First-principles data

r2SCAN predicts that RuGe (space group Pm-3m) has a B_0 of 231 GPa.

MACE-MPA-0 (machine-learned potential) gives AgHf (space group P2_1/m, no. 11) a B_0 of 91 GPa.